First-principles data

With r²SCAN+rVV10, we obtain for GdErH$_2$I$_4$ (P$\bar{6}$m2, #187) a V/N of 26.4 Å^3/atom.
With r2SCAN, we obtain for YNi$_{11}$Si (C2/m, #12) a Drude plasma frequency of 3.31 eV, a √⟨v_F²⟩ of 2.21 ×10⁵ m/s, a ρ$_0$ × λ of 13.4 ×10⁻¹⁶ Ω m², a smallest principal plasma frequency of 2.96 eV, a largest principal plasma frequency of 3.49 eV and a ρλ product along the best axis of 11.4 ×10⁻¹⁶ Ω m².
Calculations on C2H10Ce2F10N2 (C2/c) with r²SCAN+rVV10 yield an incompressibility of 57 GPa.
Calculations on La$_2$YAu$_3$ (Cmmm, #65) with r2SCAN yield a spectral width of the hyperbolic regime of 0.00 eV and an interband ε$_2$ averaged over 800–2500 nm of 34.
With r2SCAN, we obtain for Ca$_2$GaSn$_2$ (C2/m, #12) a formation energy of -0.59 eV per atom.
With r²SCAN+U, we obtain for Fe$_2$HfSnO$_6$ (P1, #1) an elastic stiffness constant C$_{45}$ of 2.5 GPa, an elastic stiffness constant C$_{46}$ of -1.8 GPa and an elastic stiffness constant C$_{56}$ of -3.7 GPa.
With r2SCAN, we obtain for Tl$_2$MnTi$_2$S$_6$ (C2/m, #12) a formation energy of -1.16 eV per atom.
Calculations on Pd$_5$SnTe (P4/mmm, #123) with r2SCAN yield an ε$_1$ at 633 nm of -9.8 and an imaginary permittivity ε″ at 633 nm of 17.
Calculations on Hf$_2$NiN (Cmcm, #63) with r2SCAN yield a σ$_{abs}$/V for a small spherical nanoparticle in water at λ = 400–700 nm of 16 μm²/μm³ and a σ$_{abs}$/V for a small spherical nanoparticle in water at λ = 700–1350 nm of 6.3 μm²/μm³.
Calculations on monoclinic InTaO$_4$ with r2SCAN yield an elastic stiffness constant C$_{46}$ of -10.9 GPa.
Calculations on ZrSiSe (P4/nmm, #129) with r2SCAN yield a σ$_{abs}$/V for a small spherical nanoparticle in water at λ = 400–700 nm of 11 μm²/μm³ and a σ$_{abs}$/V for a small spherical nanoparticle in water at λ = 700–1350 nm of 7.3 μm²/μm³.
With HSE06, we obtain for KTlSeO3 (P-3m1) a calculated smallest direct band-gap energy E$_g$,dir of 4.16 eV, a calculated band-gap energy (incl. SOC) of 3.95 eV and a calculated minimum direct band gap with spin-orbit coupling of 3.95 eV.
Calculations on ZnCO3 (Pnma) with r²SCAN shifted to the HSE06 gap yield a refractive index n (λ → ∞) of 1.75, an electronic part of the relative permittivity (ε$_{el}$) of 3.05, a real refractive index (589 nm) of 1.77, a long-wavelength refractive-index anisotropy of 0.151, an optical birefringence at 589 nm of 0.159 and a V-number of 58. When ZnCO3 (R-3c) is measured, the refractive index is 1.7. When ZnCO3 (smithsonite, R-3c) is measured, the size of the birefringence is 0.23 (at 589 nm).
Calculations on C12H18AgN5O3S (Pmn21) with r²SCAN+rVV10 yield a mean Ag Bader volume of 22.1 Å3, a mean C Bader volume of 9.1 Å3, a mean O Bader volume of 16.2 Å3, a mean N Bader volume of 10.9 Å3, a mean H Bader volume of 5.5 Å3 and a mean S Bader volume of 5.2 Å3.
With r²SCAN+rVV10, we obtain for RbYbS$_2$ (R$\bar{3}$m, #166) an interband ε$_2$ at 0.5 eV of 0.83, an interband ε$_2$ at 0.75 eV of 4.3, an interband ε$_2$ at 1 eV of 2.6, an interband ε$_2$ at 1.25 eV of 1.4, an interband ε$_2$ at 1.5 eV of 1.0 and an interband ε$_2$ at 2 eV of 0.84.
With r2SCAN, we obtain for CsRbAl2F8 (R-3) a magnitude of the Rb quadrupole coupling constant of 1.32 MHz, a maximum rubidium nuclear quadrupole resonance (NQR) frequency of 0.662 MHz, a zz component of the Al electric-field-gradient tensor in its principal axis system of 0.23 ×10²¹ V/m², an Al-site field-gradient asymmetry parameter of 0.00, a magnitude of the Al quadrupole coupling constant of 0.831 MHz and a maximum aluminum nuclear quadrupole resonance (NQR) frequency of 0.249 MHz.
With r2SCAN, we obtain for MoNi6Ga (P4/mmm) a reflectance at 450 nm of 64 %, a reflectance at 550 nm of 67 %, a reflectance at 633 nm of 66 % and a reflectance at 650 nm of 68 %.
Calculations on Na2Li3FeO4 (Pnnm) with r²SCAN+U yield a formation energy of -1.88 eV per atom.
With r2SCAN, we obtain for CaRu4B4 (P42/nmc) a Drude plasma frequency of 3.35 eV, a √⟨v_F²⟩ of 2.45 ×10⁵ m/s, a ρ$_0$ × λ of 11.5 ×10⁻¹⁶ Ω m², a smallest principal plasma frequency of 2.98 eV, a largest principal plasma frequency of 3.51 eV and a ρλ product along the best axis of 10.5 ×10⁻¹⁶ Ω m².
Calculations on K$_2$PbTe$_3$O$_{12}$ (R$\bar{3}$m, #166) with r2SCAN yield a m$_e$* in the ab plane of 0.37 m_0 and a m$_e$* along c of 0.36 m_0.
With r2SCAN, we obtain for Pd$_2$In$_2$Al (P$\bar{3}$m1, #164) an interband ε$_2$ at 0.5 eV of 17, an interband ε$_2$ at 0.75 eV of 16, an interband ε$_2$ at 1 eV of 11, an interband ε$_2$ at 1.25 eV of 13, an interband ε$_2$ at 1.5 eV of 17 and an interband ε$_2$ at 2 eV of 17.
Calculations on MgGa$_6$Sn$_2$ (C2/m, #12) with r2SCAN yield a 5p-projected electron count per Sn site in the occupied bands of 2.5 and an occupied Sn 5p band center relative to the Fermi level of -3.09 eV.
Calculations on PbHg$_2$ZnF$_8$ (P2/m, #10) with r2SCAN yield a splitting of the top two valence bands of 0.44 eV.
With r2SCAN, we obtain for Zr3C2Bi (P63/mmc) an incompressibility of 147 GPa.